Relaxed structures from a DFT study of one Kr atom in amorphous MgSiO3

They can include metastable forms, forms that only their symmetry keeps from distorting, and reference structures, such as a clean host or a free molecule. Many lattices were held, and may come from another functional. Learned potentials proposed many of the starting structures, and made any amorphous part.

A cell of the film with one added Kr (1 Kr, 22 Mg, 66 O and 22 Si atoms), relaxed in r2SCAN+rVV10:
111
Lattice="10.9693 -0.3859 0.3161 -0.3975 10.651 0.1756 0.3223 0.1796 11.1944" pbc="T T T"
Mg 7.642 1.523 0.284
O 1.808 10.078 0.426
Mg 0.763 8.501 0.593
O 9.342 5.849 0.681
Mg 5.079 6.9 0.702
O 1.032 1.925 0.885
O 1.328 6.668 0.858
O 9.364 0.823 1.08
O 3.902 8.515 1.092
O 8.034 3.603 1.25
Si 1.642 3.452 1.353
Mg 4.445 2.081 1.467
O 6.925 8.602 1.518
O 6.33 1.564 1.724
O 10.271 8.829 1.946
Mg 1.653 0.273 2.017
O 3.062 3.423 2.127
Mg 8.59 9.752 2.242
Mg 10.471 5.332 2.321
O 0.558 4.086 2.38
O 3.467 0.703 2.478
O 4.747 6.536 2.67
Si 7.744 3.805 2.884
Mg 3.085 7.863 2.888
O 1.395 8.995 2.93
O 6.283 4.474 3.079
Si -0.169 8.643 3.109
Si 6.751 1.069 3.187
Mg 6.059 8.624 3.269
O 0.38 1.262 3.517
O 8.859 4.729 3.523
O 7.148 10.335 3.476
O 10.337 6.753 3.621
O 7.739 2.34 3.7
Mg 3.316 4.697 3.747
Si 4.134 0.06 3.782
Si 5.738 5.869 3.794
O 4.276 9.194 3.808
O 5.427 1.04 4.116
Mg 0.724 3.104 4.086
O 2.339 6.38 4.097
O 6.886 6.966 4.129
O 9.768 9.214 4.295
Mg 8.717 6.437 4.662
Si 10.564 -0.051 4.874
O 2.483 3.389 4.931
O 3.048 0.138 4.979
O 4.844 5.363 5.036
Si 1.669 6.78 5.499
O 0.751 8.055 5.481
O 9.195 0.365 5.626
Mg 8.449 2.122 5.551
O 10.159 3.053 5.605
O 0.687 5.463 6.045
O 0.185 10.584 5.96
Si 2.11 0.231 6.259
O 4.655 2.575 6.392
Si 3.072 3.002 6.398
O 8.816 7.697 6.357
Si 10.295 4.242 6.643
O 8.947 5.191 6.619
Kr 4.888 10.089 6.719
O 2.682 6.831 6.817
O 2.16 1.721 6.862
O 7.236 2.225 6.994
Mg 4.509 5.638 6.985
Mg 8.456 9.503 6.983
Mg 0.123 8.768 7.125
O 3.016 4.24 7.417
Si 5.824 2.822 7.506
Si 8.881 6.598 7.538
O 1.878 9.769 7.622
Mg 1.59 5.36 7.885
O 5.715 4.325 8.113
O 5.082 7.323 8.086
O 10.542 3.685 8.18
Mg 3.262 8.22 8.177
O 7.014 9.383 8.239
O 10.281 6.693 8.335
O 9.811 9.582 8.413
O 7.592 6.767 8.492
Mg 7.336 0.723 8.73
Si 6.441 7.929 8.71
O 5.606 1.712 8.755
O 3.031 1.702 9.446
O 8.577 2.074 9.507
Si 9.661 3.236 9.508
O 1.659 6.357 9.508
Mg 1.86 10.607 9.538
O 3.493 9.319 9.743
O 0.369 8.825 9.932
O 0.273 0.634 10
Si 4.494 1.827 9.987
O 8.924 4.617 9.951
Si 10.123 9.488 9.971
Mg 5.448 4.813 10.069
Mg 10.725 6.527 10.228
O 6.319 8.138 10.354
O 7.388 0.049 10.591
O 10.767 2.84 10.633
O 4.059 6.101 10.778
O 8.869 8.925 10.79
O 4.959 3.114 10.856
Si 2.449 5.988 10.901
O 4.842 0.625 11.081
O 2.068 4.426 11.16
Si 7.303 9.197 11.165
O 6.864 5.649 11.288
Si 3.679 9.813 11.279
Si 10.992 1.445 11.436
Si 8.378 5.137 11.427

A cell of the film with one added Kr (1 Kr, 22 Mg, 66 O and 22 Si atoms), relaxed in r2SCAN+rVV10:
111
Lattice="10.9693 -0.3859 0.3161 -0.3975 10.651 0.1756 0.3223 0.1796 11.1944" pbc="T T T"
Mg 7.63 1.537 0.304
O 1.816 10.096 0.447
O 9.349 5.838 0.645
Mg 0.762 8.53 0.598
Mg 5.081 6.869 0.705
O 1.303 6.687 0.806
O 1.031 1.951 0.87
O 3.866 8.457 1.031
O 9.369 0.837 1.068
O 8.038 3.602 1.247
Si 1.626 3.487 1.318
Mg 4.432 2.119 1.484
O 6.977 8.595 1.525
O 6.314 1.587 1.751
Mg 1.654 0.304 2.031
O 10.276 8.835 1.952
O 3.058 3.5 2.068
Mg 8.613 9.77 2.231
Mg 10.45 5.34 2.305
O 0.545 4.102 2.359
O 3.398 0.856 2.623
O 4.735 6.508 2.663
Mg 3.074 7.856 2.842
Si 7.748 3.804 2.884
O 1.401 9.012 2.937
O 6.276 4.45 3.082
Si -0.162 8.649 3.114
Si 6.776 1.075 3.195
Mg 6.088 8.637 3.233
O 0.371 1.268 3.518
O 8.855 4.746 3.509
O 4.27 9.264 3.543
O 7.192 10.353 3.452
O 10.347 6.756 3.61
O 7.767 2.343 3.706
Mg 3.32 4.708 3.729
Si 4.17 0.081 3.793
Si 5.744 5.859 3.781
Mg 0.708 3.115 4.068
O 2.336 6.38 4.082
O 6.905 6.95 4.076
O 5.488 1.006 4.166
O 9.786 9.21 4.312
Mg 8.725 6.451 4.657
Si 10.602 -0.064 4.896
O 2.485 3.374 4.908
O 4.856 5.379 5.039
O 2.904 10.606 5.331
Si 1.673 6.763 5.493
O 0.745 8.029 5.479
Mg 8.455 2.087 5.566
O 10.139 3.067 5.592
O 9.25 0.352 5.678
O 0.294 10.563 5.915
O 0.684 5.449 6.043
Kr 5.551 9.094 5.974
Si 2.206 0.161 6.289
O 4.676 2.571 6.347
Si 3.089 2.978 6.368
O 8.817 7.721 6.374
Si 10.278 4.25 6.637
O 8.939 5.213 6.623
O 2.226 1.672 6.846
O 2.694 6.797 6.8
O 7.233 2.166 7.008
Mg 4.509 5.612 6.991
Mg 8.384 9.513 7.021
Mg 0.09 8.779 7.089
O 3.019 4.204 7.402
Si 5.817 2.781 7.491
Si 8.864 6.616 7.552
O 1.874 9.714 7.667
Mg 1.597 5.327 7.873
O 5.723 4.288 8.1
O 10.52 3.682 8.172
O 5.023 7.275 8.207
Mg 3.148 8.09 8.313
O 6.926 9.418 8.305
O 10.263 6.703 8.356
O 9.802 9.597 8.392
O 7.56 6.805 8.482
O 5.55 1.669 8.732
Mg 7.291 0.716 8.763
Si 6.387 7.939 8.765
O 1.751 6.436 9.445
O 3.005 1.726 9.494
O 8.561 2.054 9.512
Si 9.633 3.227 9.495
Mg 1.86 10.622 9.541
O 3.498 9.359 9.73
O 8.875 4.597 9.93
O 0.37 8.85 9.937
O 0.275 0.653 9.983
Si 4.482 1.824 10.001
Mg 5.465 4.806 10.049
Si 10.124 9.508 9.951
Mg 10.765 6.557 10.233
O 6.32 8.134 10.404
O 7.363 0.059 10.636
O 10.75 2.852 10.615
O 4.99 3.109 10.848
O 4.069 6.071 10.79
O 8.868 8.952 10.765
Si 2.461 6.006 10.878
O 4.827 0.635 11.119
O 2.013 4.458 11.112
Si 7.311 9.207 11.18
O 6.861 5.644 11.289
Si 3.677 9.813 11.274
Si 10.991 1.462 11.42
Si 8.375 5.13 11.412

A cell of the film with one added Kr (1 Kr, 22 Mg, 66 O and 22 Si atoms), relaxed in r2SCAN+rVV10:
111
Lattice="10.9693 -0.3859 0.3161 -0.3975 10.651 0.1756 0.3223 0.1796 11.1944" pbc="T T T"
Mg 7.69 1.46 0.269
O 1.851 9.946 0.365
O 9.341 5.86 0.555
O 1.18 6.674 0.645
Mg 0.618 8.532 0.704
O 1.172 1.928 0.805
Mg 5.19 6.922 0.775
O 9.481 1.025 1.042
O 3.873 8.429 1.095
Si 1.723 3.502 1.22
O 8.053 3.639 1.241
O 6.643 8.309 1.424
Mg 4.463 2.045 1.496
O 6.355 1.624 1.735
Mg 1.927 0.08 1.911
O 3.124 3.53 2.038
O -0.288 9.672 1.967
O 0.504 4.127 2.095
Mg 10.58 5.465 2.1
Mg 9.542 -0.293 2.481
O 3.73 0.566 2.607
O 4.738 6.389 2.738
Si 7.807 3.834 2.865
Mg 3.282 7.865 2.95
O 1.671 9.011 3.136
Si 6.839 1.08 3.153
O 6.418 4.53 3.199
Mg 6.333 8.672 3.257
O 7.303 10.381 3.28
O 10.371 6.915 3.352
O 9.093 4.604 3.463
Si 0.099 8.706 3.467
O 7.807 2.366 3.689
Mg 3.396 4.827 3.708
Mg 10.367 2.948 3.763
O 10.158 1.007 3.872
Kr 1.768 1.963 3.858
Si 5.833 5.931 3.871
O 4.548 9.083 3.916
Si 4.372 -0.077 3.952
O 2.265 6.406 3.97
O 7.039 7.001 4.057
O 5.672 0.92 4.267
O 9.789 9.178 4.498
Mg 8.866 6.578 4.573
Si 10.286 -0.037 5.087
O 2.778 3.89 5.235
O 5.023 5.533 5.177
O 0.577 8.052 5.191
Si 1.529 6.732 5.344
O 2.974 10.587 5.418
Mg 8.287 1.939 5.635
O 9.914 3.001 5.644
O 0.653 0.103 5.691
O 0.482 5.489 5.88
O 8.995 0.192 6.012
Si 2.196 0.262 6.299
O 8.935 7.649 6.361
O 4.761 2.669 6.512
Si 3.192 3.146 6.566
Si 10.161 4.209 6.622
O 8.813 5.145 6.697
O 2.409 6.876 6.704
O 2.294 1.781 6.807
Mg -0.004 8.773 6.968
Mg 4.601 5.561 7.074
Mg 8.228 9.275 7.149
O 7.29 2.244 7.163
Si 8.834 6.559 7.564
O 1.738 9.743 7.62
Si 5.892 2.849 7.655
O 3.097 4.259 7.746
Mg 1.547 5.346 7.771
O 10.558 3.688 8.133
O 4.899 7.284 8.052
O 6.593 9.467 8.068
Mg 3.047 8.05 8.224
O 5.812 4.345 8.268
O 10.245 6.652 8.357
O 7.492 6.95 8.364
O 9.694 9.473 8.449
Si 6.212 7.99 8.645
Mg 7.32 0.695 8.719
O 5.61 1.69 8.833
O 1.826 6.474 9.342
O 3.01 1.577 9.446
O 8.676 1.971 9.524
Si 9.694 3.192 9.466
Mg 1.837 10.485 9.549
O 3.528 9.245 9.673
O 8.868 4.526 9.899
O 0.268 0.625 9.961
Si 4.457 1.742 10.018
O 0.341 8.84 9.995
Si 10.075 9.469 10.002
Mg 5.384 4.774 10.175
Mg 10.863 6.544 10.212
O 6.279 8.157 10.271
O 10.899 2.877 10.514
O 7.409 -0.005 10.611
Si 2.5 6.045 10.792
O 4.102 6.164 10.829
O 4.867 3.045 10.892
O 8.876 8.92 10.919
O 2.151 4.47 11.015
O 4.837 0.534 11.097
Si 7.271 9.127 11.196
Si 3.716 9.689 11.219
Si 11.113 1.498 11.345
O 6.862 5.627 11.269
Si 8.378 5.126 11.355

A cell of the film with one added Kr (1 Kr, 22 Mg, 66 O and 22 Si atoms), relaxed in r2SCAN+rVV10:
111
Lattice="10.9693 -0.3859 0.3161 -0.3975 10.651 0.1756 0.3223 0.1796 11.1944" pbc="T T T"
O 1.792 10.087 0.323
O 9.249 5.812 0.444
O 1.113 6.72 0.631
Mg 0.61 8.597 0.583
O 1.061 1.971 0.701
Mg 5.168 6.949 0.67
O 9.413 0.986 0.989
O 3.849 8.522 1.02
Si 1.621 3.508 1.131
O 7.919 3.589 1.128
O 6.654 8.291 1.347
Mg 4.459 2.074 1.629
O 6.343 1.495 1.761
Mg 1.806 0.141 1.973
O 3.014 3.466 1.957
O 0.463 4.188 2.029
Mg 10.479 5.518 2.031
O 10.63 9.157 2.255
Mg 9.634 -0.278 2.482
O 4.716 6.359 2.644
Si 7.756 3.774 2.749
O 3.54 0.731 2.801
Mg 3.279 7.907 2.884
O 6.337 4.397 3.142
O 1.676 9.003 3.099
Si 6.91 0.998 3.159
Mg 6.371 8.611 3.202
O 9.008 4.608 3.301
Mg 3.382 4.903 3.325
O 7.408 10.314 3.348
O 10.324 6.866 3.429
Si 0.127 8.636 3.468
O 7.933 2.298 3.589
Mg 10.331 2.906 3.587
O 10.821 0.999 3.654
Si 5.76 5.813 3.806
O 4.574 9.156 3.756
O 2.28 6.336 3.925
Si 4.384 -0.035 3.967
O 6.947 6.88 4.066
O 5.724 0.928 4.254
Mg 8.806 6.404 4.566
O 10.034 9.264 4.587
Kr 2.308 2.97 4.761
Si 10.675 0.108 5.006
O 4.836 5.312 5.017
O 0.686 7.97 5.197
O 9.929 3.065 5.427
Si 1.605 6.632 5.352
O 3.189 10.52 5.542
O 1.009 0.361 5.61
Mg 8.337 2.014 5.63
O 9.304 0.388 5.807
O 0.55 5.423 5.858
O 8.904 7.714 6.277
O 8.865 5.244 6.383
Si 10.178 4.204 6.498
O 2.611 6.626 6.639
Si 1.989 10.66 6.591
O 4.396 2.683 6.934
Mg -0.033 8.604 6.928
Mg 8.356 9.46 6.915
O 7.055 1.945 6.953
Mg 4.686 5.476 7.018
Si 8.793 6.561 7.417
O 1.614 3.378 7.52
O 1.735 9.311 7.473
O 2.614 1.096 7.551
Si 5.871 2.81 7.609
Mg 1.882 5.212 7.884
O 6.731 9.434 7.933
Si 3.042 2.838 7.97
O 10.073 3.562 7.95
O 6.156 4.334 8.021
O 4.933 7.293 7.986
Mg 3.063 7.996 8.247
O 10.165 6.6 8.269
O 7.466 6.852 8.261
O 9.781 9.524 8.291
O 3.63 4.462 8.493
Si 6.284 7.975 8.528
Mg 7.24 0.597 8.675
O 5.711 1.786 8.959
Mg 2.301 0.086 9.25
O 1.783 6.566 9.315
Si 9.486 3.143 9.371
O 8.561 1.852 9.484
O 3.194 2.095 9.542
O 3.534 9.465 9.614
O 8.655 4.454 9.828
O 0.285 0.68 9.858
Mg 5.207 4.875 9.905
O 0.269 8.847 9.934
Si 10.082 9.524 9.866
Mg 10.782 6.551 10.116
Si 4.671 1.968 10.188
O 6.291 8.165 10.155
O 10.726 2.903 10.425
O 7.191 -0.01 10.608
O 8.814 9.081 10.745
Si 2.429 6.102 10.766
O 4.019 6.252 10.843
O 2.069 4.52 10.957
O 5.146 3.214 11.057
Si 7.225 9.147 11.119
O 4.709 0.707 11.212
Si 10.998 1.534 11.248
O 6.76 5.68 11.185
Si 3.662 9.815 11.196
Si 8.245 5.112 11.256
Mg 7.906 1.629 11.411

A cell of the film (22 Mg, 66 O and 22 Si atoms), relaxed in r2SCAN+rVV10:
110
Lattice="10.9693 -0.3859 0.3161 -0.3975 10.651 0.1756 0.3223 0.1796 11.1944" pbc="T T T"
Mg 7.641 1.475 0.267
O 1.802 9.965 0.448
O 9.33 5.886 0.665
Mg 5.132 6.925 0.716
Mg 0.595 8.481 0.694
O 1.254 6.652 0.815
O 1.076 1.895 0.858
O 9.418 0.97 1.048
O 3.846 8.428 1.111
O 8.048 3.616 1.238
Si 1.672 3.428 1.314
O 6.587 8.346 1.365
Mg 4.44 1.981 1.524
O 6.343 1.527 1.751
Mg 1.766 0.131 2.026
O 3.075 3.358 2.105
O 0.586 4.097 2.324
Mg 10.535 5.379 2.255
O 10.596 9.176 2.269
Mg 9.599 -0.264 2.545
O 4.627 6.288 2.641
O 3.529 0.673 2.749
Si 7.817 3.805 2.88
Mg 3.215 7.84 2.935
Si 6.867 1.044 3.178
O 6.344 4.407 3.151
Mg 6.296 8.664 3.221
O 1.615 9.006 3.183
O 7.361 10.353 3.361
O 0.104 1.341 3.517
O 8.938 4.749 3.484
O 10.327 6.878 3.453
Si 0.046 8.677 3.482
O 7.856 2.319 3.674
Mg 3.303 4.737 3.655
Si 5.719 5.814 3.769
O 4.491 9.117 3.836
Si 4.329 -0.046 3.957
Mg 0.648 3.168 4.042
O 6.867 6.931 4.015
O 2.289 6.388 4.089
O 5.666 0.901 4.247
Mg 8.716 6.493 4.505
O 9.831 9.264 4.524
O 2.444 3.402 4.867
Si 10.599 0.027 5.058
O 4.846 5.374 5.052
O 0.521 8.068 5.247
Si 1.514 6.802 5.415
O 3.081 10.595 5.524
Mg 8.391 2.099 5.596
O 10.089 3.044 5.589
O 9.245 0.401 5.841
O 0.557 5.492 5.937
O 0.418 10.685 5.934
O 8.735 7.649 6.245
O 4.677 2.686 6.337
Si 3.088 3.09 6.325
Si 2.306 0.259 6.381
Si 10.199 4.243 6.612
O 8.835 5.147 6.637
O 2.333 7.028 6.807
O 2.291 1.778 6.889
Mg 8.342 9.429 6.937
O 7.199 2.213 7.048
Mg 4.607 5.59 6.987
Mg 0.143 8.775 7.076
O 2.993 4.371 7.298
Si 5.78 2.808 7.533
Si 8.798 6.6 7.467
O 1.844 9.775 7.723
Mg 1.511 5.415 7.814
O 4.95 7.359 7.924
O 6.736 9.476 7.975
O 10.529 3.705 8.136
O 5.684 4.296 8.185
Mg 3.16 8.202 8.193
O 10.214 6.711 8.259
O 7.486 6.869 8.364
O 9.739 9.507 8.377
Si 6.29 8.009 8.553
Mg 7.281 0.73 8.675
O 5.497 1.655 8.73
O 2.965 1.641 9.541
O 8.563 2.097 9.508
Si 9.67 3.242 9.481
O 1.641 6.354 9.472
Mg 1.808 10.531 9.636
O 3.501 9.287 9.736
O 8.979 4.644 9.946
Si 4.45 1.759 10.027
O 0.295 8.8 9.975
Si 10.049 9.451 9.954
Mg 5.404 4.769 10.146
Mg 10.686 6.5 10.173
O 6.239 8.187 10.183
O 11.198 0.215 10.283
O 7.386 0.022 10.546
O 10.853 2.836 10.519
O 4.045 6.123 10.761
O 8.811 8.888 10.801
O 4.96 3.034 10.89
Si 2.432 5.999 10.875
O 4.804 0.558 11.138
O 2.102 4.422 11.133
Si 7.225 9.146 11.129
O 6.865 5.637 11.256
Si 3.667 9.717 11.285
Si 11.051 1.467 11.365
Si 8.384 5.149 11.417

A cell of the film with one added Kr (1 Kr, 22 Mg, 66 O and 22 Si atoms), relaxed in r2SCAN+rVV10:
111
Lattice="10.7561 0.1257 0.0137 0.1298 10.3832 -0.0015 0.0149 -0.0078 11.4835" pbc="T T T"
O 10.367 6.706 0.128
Si 7.718 3.893 0.174
O 7.136 5.367 0.198
O 2.921 7.642 0.22
Si 9.601 8.105 0.211
O 1.155 2.655 0.356
O 3.739 3.555 0.51
Mg 4.282 9.103 0.517
O 8.057 7.99 0.562
Mg 5.11 5.085 0.691
Kr 1.985 10.359 0.841
O 8.309 0.361 0.928
Mg 10.366 4.925 0.863
O 9.011 3.507 0.996
O 4.774 0.634 1.096
O 6.46 3.136 1.052
Si 2.23 3.577 1.13
O 1.569 5.06 1.188
Mg 6.9 9.442 1.254
O 10.361 8.954 1.405
O 5.499 8.043 1.749
Mg 2.21 6.758 1.926
Si 9.593 10.28 1.959
O 4.202 5.791 2.45
O 10.472 1.023 2.477
Si 4.915 0.917 2.675
Mg 9.592 2.72 2.708
O 2.195 3.079 2.702
Si 6.687 3.142 2.699
O 9.813 4.823 2.976
Si 4.815 7.263 2.968
O 5.179 2.561 3.071
O 7.017 4.731 3.119
O 3.43 8.225 3.227
O 6.252 10.396 3.164
O 7.816 2.255 3.345
O 3.5 0.581 3.413
O 8.82 9.699 3.368
Mg 1.386 1.305 3.528
Mg 3.776 4.028 3.636
Si 8.474 5.419 3.621
O 8.421 7.036 3.634
O 1.358 6.38 3.665
Mg 0.911 4.388 4
Si 3.3 9.535 4.249
O 5.614 7.073 4.336
O 10.708 2.733 4.433
Si 8.865 8.42 4.396
Mg 7.437 0.621 4.466
O 1.776 9.933 4.555
O 10.391 8.242 4.913
Si 0.815 6.976 5.048
O 2.418 3.932 5.123
O 8.324 4.969 5.22
O 4.883 4.141 5.335
Mg 6.195 5.476 5.323
O 4.378 9.445 5.423
O 10.796 5.735 5.644
O 7.893 8.905 5.609
O 8.705 1.634 5.87
Si 10.217 2.28 5.92
Mg 5.925 8.346 5.864
O 6.332 1.008 6.082
O 1.814 7.567 6.148
Si 3.567 3.815 6.258
Mg 1.031 9.554 6.344
Si 9.519 5.067 6.384
O 0.522 1.161 6.535
Mg 4.54 0.513 6.774
O 6.464 6.694 6.779
O 3.595 2.312 6.923
O 10.017 3.617 6.853
Si 7.494 1.564 7.053
O 3.307 4.879 7.458
O 7.047 3.032 7.623
O 8.916 5.943 7.554
O 2.818 10.15 7.554
Mg 1.931 1.622 7.734
Mg 8.347 9.185 7.717
O 10.317 9.28 7.66
Mg 2.335 6.56 7.769
Si 7.416 6.426 8.036
O 5.685 9.669 8.069
O 8.062 0.659 8.236
O 0.669 7.117 8.748
O 6.786 5.239 8.921
O 7.649 7.719 8.932
O 3.432 7.858 9.021
Si 0.149 8.618 9.039
Si 2.943 9.451 8.998
Si 6.591 3.646 9.053
Mg 3.316 3.953 9.225
O 1.788 2.701 9.301
O 5.123 3.327 9.623
O 1.444 9.475 9.579
Si 5.659 10.01 9.645
O 2.536 5.626 9.892
O 3.972 10.284 9.965
O 10.244 1.601 10.117
Mg 0.605 5.824 10.105
O 6.298 0.926 10.2
O 7.694 3.156 10.197
Mg 8.403 1.063 10.261
Si 0.47 2.688 10.311
O 9.81 8.893 10.254
O 10.55 4.29 10.361
Si 3.475 6.84 10.395
O 4.938 6.297 10.688
Mg 6.8 7.137 10.777
O 5.876 8.899 10.804
Mg 5.041 2.081 11.237

A cell of the film with one added Kr (1 Kr, 22 Mg, 66 O and 22 Si atoms), relaxed in r2SCAN+rVV10:
111
Lattice="10.7561 0.1257 0.0137 0.1298 10.3832 -0.0015 0.0149 -0.0078 11.4835" pbc="T T T"
Si 7.81 4.036 0.082
Si 9.629 8.409 0.132
O 2.992 7.71 0.223
O 0.983 2.56 0.3
O 3.512 3.443 0.417
O 10.598 7.124 0.354
O 8.124 8.181 0.625
Kr 7.71 0.777 0.703
Mg 4.754 4.938 0.706
Mg 4.452 9.045 0.655
Mg 9.986 5.247 0.789
O 9.015 3.431 0.928
O 10.186 9.74 0.868
O 4.571 0.651 1.026
Si 2 3.588 1.032
O 6.422 3.699 1.027
O 1.422 5.124 0.956
Mg 1.633 7.027 1.845
O 5.571 7.833 1.812
Mg 7.221 8.733 2.221
Si 10.584 9.842 2.427
O 4.192 5.658 2.508
Si 4.907 0.934 2.569
Mg 9.693 2.598 2.564
O 2.003 3.226 2.632
Si 6.676 3.31 2.629
O 0.036 0.855 2.741
O 0.756 8.502 2.728
O 5.204 2.586 2.92
O 9.746 5.009 2.882
Si 4.699 7.154 3.004
O 6.261 10.375 3.057
O 7.801 2.326 3.157
O 3.464 8.293 3.162
O 6.97 4.81 3.293
O 9.023 9.583 3.349
O 3.543 0.64 3.408
Mg 3.664 3.99 3.567
O 8.26 7.149 3.601
Si 8.45 5.505 3.661
O 1.509 6.193 3.795
Mg 1.547 1.556 3.884
Mg 0.847 4.358 4.005
Si 3.32 9.569 4.216
Mg 7.423 0.724 4.336
O 10.516 2.885 4.429
O 5.488 7.074 4.393
Si 8.916 8.388 4.508
O 1.877 10.065 4.685
O 2.33 3.413 5.042
Si 0.91 6.868 5.124
O 10.347 7.995 5.083
O 4.729 4.111 5.295
O 8.43 5.103 5.252
Mg 6.071 5.451 5.283
O 4.384 9.444 5.393
O 7.891 8.932 5.628
O 8.561 1.712 5.739
O 0.191 5.497 5.803
O 6.184 1.055 5.9
Si 10.081 2.329 5.888
Mg 5.861 8.356 5.99
Si 3.445 3.669 6.21
O 1.873 7.57 6.188
O 0.4 1.183 6.444
Mg 1.091 9.542 6.356
Si 9.562 5.084 6.472
Mg 4.426 0.493 6.725
O 6.469 6.645 6.728
Si 7.34 1.547 6.888
O 9.875 3.577 6.93
O 3.547 2.267 7.049
O 3.063 4.822 7.289
O 6.917 2.942 7.631
O 8.901 5.953 7.623
O 10.405 9.206 7.621
O 2.664 10.146 7.587
Mg 1.763 1.625 7.743
Mg 8.442 9.079 7.712
Mg 2.332 6.56 7.834
O 5.565 9.591 7.916
O 7.99 0.565 7.961
Si 7.362 6.391 8.029
O 6.629 5.21 8.84
O 0.723 7.056 8.891
O 7.543 7.706 8.9
Si 6.408 3.633 9.014
Si 0.17 8.555 9.029
Mg 3.189 3.968 9.073
O 3.48 7.947 9.059
Si 2.858 9.497 9.053
O 1.674 2.779 9.267
Si 5.575 9.971 9.487
O 4.941 3.333 9.568
Mg 8.256 1.359 9.69
O 1.381 9.463 9.697
O 10.063 1.84 9.845
O 3.783 0.069 9.869
O 6.168 0.969 9.879
O 2.756 5.693 9.855
O 9.649 8.841 10.038
O 7.521 3.217 10.174
Si 0.34 2.832 10.261
O 10.555 4.493 10.378
Si 3.655 6.927 10.425
Mg 0.904 5.927 10.459
O 5.726 8.858 10.636
O 5.074 6.282 10.841
Mg 6.892 7.239 10.833
Mg 4.543 1.852 10.909
O 7.969 5.599 11.471

A cell of the film with one added Kr (1 Kr, 22 Mg, 66 O and 22 Si atoms), relaxed in r2SCAN+rVV10:
111
Lattice="10.7561 0.1257 0.0137 0.1298 10.3832 -0.0015 0.0149 -0.0078 11.4835" pbc="T T T"
Si 7.781 3.804 0.076
O 7.281 5.309 0.067
O 10.452 6.688 0.22
O 2.941 7.592 0.152
Si 9.694 8.085 0.273
O 1.317 2.41 0.504
Mg 4.274 9.118 0.467
O 8.156 7.975 0.649
O 3.815 3.571 0.665
Mg 5.206 5.073 0.654
O 8.399 0.348 0.83
O 6.496 3.068 0.937
O 9.055 3.385 0.921
Mg 10.304 4.914 0.926
O 4.526 0.667 1.044
O 1.586 5.01 1.055
Si 2.28 3.536 1.177
Mg 6.963 9.43 1.259
O 10.507 8.998 1.381
O 5.497 8.1 1.728
Mg 2.248 6.7 1.888
Si 9.68 10.305 1.887
O 10.534 1.063 2.397
O 4.189 5.878 2.441
Si 4.818 0.958 2.592
Si 6.651 3.15 2.595
Mg 9.565 2.716 2.708
O 2.159 3.172 2.778
O 6.941 4.773 2.836
O 9.697 4.799 2.928
O 6.075 0.078 3.021
O 5.141 2.584 2.968
Si 4.795 7.354 2.955
O 3.392 8.305 3.182
O 7.772 2.311 3.327
O 8.818 9.734 3.268
O 3.431 0.63 3.391
Si 8.329 5.486 3.439
O 8.404 7.102 3.412
Mg 1.38 1.332 3.487
Mg 3.801 4.117 3.592
O 1.391 6.303 3.621
Mg 0.939 4.317 4.075
Si 3.236 9.587 4.231
O 5.591 7.25 4.335
Si 8.874 8.419 4.271
Mg 7.387 0.623 4.354
O 10.683 2.658 4.453
O 1.712 9.983 4.551
O 10.406 8.223 4.765
O 8.036 5.159 5.043
Si 0.764 6.912 4.966
O 2.522 4.008 5.161
O 5.013 4.159 5.178
Mg 6.035 5.712 5.411
O 10.6 5.684 5.412
O 4.239 9.506 5.46
O 7.977 8.823 5.556
O 8.615 1.387 5.811
Si 10.048 2.211 5.894
Mg 5.939 8.629 5.92
O 6.271 0.663 6.043
Si 9.262 5.124 6.15
O 1.704 7.457 6.146
Si 3.757 3.896 6.214
Mg 1.111 9.534 6.343
O 9.46 3.594 6.564
O 0.335 1.213 6.702
Mg 4.35 0.615 6.84
O 6.329 6.917 6.864
Si 7.42 1.256 7.025
O 3.811 2.512 7.064
O 3.7 5.068 7.342
O 8.837 6.122 7.314
O 6.912 2.677 7.624
O 2.694 10.163 7.645
Mg 8.598 8.944 7.694
Kr 0.887 4.388 7.773
Mg 2.48 6.554 7.759
O 10.545 9.232 7.79
Si 7.347 6.433 7.998
O 5.491 9.731 8.127
O 8.076 0.388 8.209
Mg 0.966 0.973 8.519
O 6.853 5.051 8.629
Mg 3.422 3.699 8.887
Si 6.611 3.498 8.983
O 0.878 7.056 9.01
O 7.701 7.623 8.998
O 3.505 7.85 9.022
Si 3.03 9.44 9.049
Si 0.304 8.527 9.195
O 1.953 2.426 9.477
O 5.177 3.361 9.692
O 1.524 9.528 9.716
Si 5.678 10.049 9.691
O 2.822 5.483 9.848
O 10.382 1.58 9.995
O 7.806 3.093 10.082
O 3.99 10.232 10.105
O 6.308 0.988 10.19
Mg 8.448 1.008 10.232
O 9.87 8.845 10.296
Mg 0.982 5.749 10.445
Si 3.622 6.787 10.358
Si 0.659 2.603 10.485
O 10.785 4.213 10.539
O 5.109 6.386 10.727
Mg 6.925 7.177 10.828
O 6.009 8.964 10.848
Mg 4.968 2.1 11.227
